Simulation summary

Calculations on a rhodium atom occupying a niobium lattice site in B-diniobium pentoxide with DFT-r2SCAN (remark: this charge state isn't settled) yield a minimum Rh–O interatomic distance in charge state +4 of 1.76 Å and a rhodium displacement from the lattice site in the +4 charge state of 0.63 Å.